{"compound": "Cd4HgS5", "space_group": "I-4m2", "method": "DFT (LDA)", "ΔEf [eV/atom]": -0.6}
{"compound": "HfCoNiSi3", "space_group": "R3m", "method": "DFT-HSE06", "ΔEf [eV/atom]": -0.4}
{"compound": "zinc blende BP", "expt.": "formation enthalpy = -29 kcal/mol, or -0.629 eV/atom (cubic, 295 K, from violet phosphorus)", "method": "RPA@r2SCAN", "ΔEf [eV/atom]": -0.5}
{"compound": "YInO3", "space_group": "Pna2_1", "method": "vdW-DF-cx", "remark": "doubtful: it includes the strain energy of another functional's geometry", "ΔEf [eV/atom]": -2.7}
{"compound": "In2Al4N3As3", "space_group": "P3m1", "method": "DFT-r2SCAN", "ΔEf [eV/atom]": -0.4}
{"compound": "Ti2TaAl5", "space_group": "Pmmm", "method": "DFT (LDA)", "ΔEf [eV/atom]": -0.4}
{"compound": "PbSn5S6", "space_group": "C2/m", "method": "DFT-HSE06", "ΔEf [eV/atom]": -0.4}
{"compound": "CrB-type VB", "space_group": "Cmcm", "expt.": "formation enthalpy = -138.49 kJ/mol (298 K)", "method": "DFT-PBEsol", "ΔEf [eV/atom]": -0.9}
{"compound": "TiTa2AlC2", "space_group": "P6_3/mmc", "method": "DFT (LDA)", "remark": "doubtful: it includes the strain energy of another functional's geometry", "ΔEf [eV/atom]": -0.7}
{"compound": "HgAlSF", "space_group": "P3m1", "method": "rVV10", "ΔEf [eV/atom]": -1.6}
{"compound": "Sc2Ru3Al", "space_group": "Cmmm", "method": "DFT-PBEsol", "ΔEf [eV/atom]": -0.5}
{"compound": "TiW2Ga", "space_group": "P4/mmm", "method": "vdW-DF-cx", "remark": "doubtful: it includes the strain energy of another functional's geometry", "ΔEf [eV/atom]": 0.0}
{"compound": "K4SSe", "space_group": "C2/m", "method": "rVV10", "ΔEf [eV/atom]": -1.0}
{"compound": "In3Al2P3As2", "space_group": "R3m", "method": "r2SCAN+D3(BJ)", "ΔEf [eV/atom]": -0.5}
{"compound": "In2AlGaP2Sb2", "space_group": "Pm", "method": "TM", "ΔEf [eV/atom]": -0.1}
{"compound": "LiTiPtIn", "space_group": "F-43m", "method": "DFT (LDA)", "ΔEf [eV/atom]": -0.7}
{"compound": "Mg8SeSTe6", "space_group": "Pm", "method": "optB86b-vdW", "remark": "doubtful: it includes the strain energy of another functional's geometry", "ΔEf [eV/atom]": -1.0}
{"compound": "Cd2HgBeS4", "space_group": "R3m", "method": "DFT-r2SCAN", "ΔEf [eV/atom]": -0.6}
{"compound": "HfZrPt2Ga4", "space_group": "Amm2", "method": "DFT-HSE06", "ΔEf [eV/atom]": -0.9}
{"compound": "Ba2CaAu", "space_group": "Amm2", "method": "DFT-r2SCAN", "ΔEf [eV/atom]": -0.4}
{"compound": "TlIn4Br3I2", "space_group": "C2/m", "method": "DFT (LDA)", "ΔEf [eV/atom]": -0.8}
{"compound": "KYSe2", "space_group": "P-3m1", "method": "r2SCAN+D3(BJ)", "ΔEf [eV/atom]": -2.0}
{"compound": "Sr4SeS3", "space_group": "Cmmm", "method": "LDA+SOC", "ΔEf [eV/atom]": -2.3}
{"compound": "LiZnPO4", "space_group": "I-4", "method": "SevenNet-l3i5+D3(BJ) (machine-learned potential)", "ΔEf [eV/atom]": -2.2}